Computed values

Formula	System	Method	Remark	Result
pristine cobalt (0001) substrate	surface Co atom (bonded to H and 9 Co; level with the adsorbate-free surface's top heavy atom; one of 2 alike) beside reacted SiHCl3 (split into Cl2Si (on Co), H (on Co) and Cl (on Co)), coverage 1.19 per nm²	r2SCAN on r2SCAN+rVV10 geometries	other products may be lower	Bader charge of Co (ground state) 0.09 e; Bader charge of Co (with the core hole, counting its charge) -0.03 e; local spin moment of Co (ground state) 1.85 μB; local spin moment of Co (with the core hole) 0.50 μB
(111)-oriented CoSi2 with a bare surface ending in the atomic planes Si, Co, Si	surface Co atom (bonded to 7 Si, and to S of the adsorbate; 0.6 Å below the adsorbate-free surface's top heavy atom) beside intact adsorbed SO2, coverage 0.91 per nm²	r2SCAN on r2SCAN+rVV10 geometries	-	Bader charge of Co (ground state) -0.95 e; Bader charge of Co (with the core hole, counting its charge) -0.70 e